Simulation summary

[r2SCAN+rVV10] GeSe2 (amorphous), reaction Ge-Se + HF → Ge-F + H-Se of one molecule with one Ge-Se bond, precursor state, intact molecule beside a representative 2.41 Å bond in a 103° Ge–Se–Ge bridge, target Ge bound to 4 Se, departing Se to 2 Ge (remark: a learned potential made the glass): net atomic charge on the attacked Ge (Bader) = 0.98 e, Bader charge q(Se) of the leaving atom = -0.48 e, Bader charge on the F atom of the molecule = -0.80 e, Bader charge on the transferred H atom = 0.69 e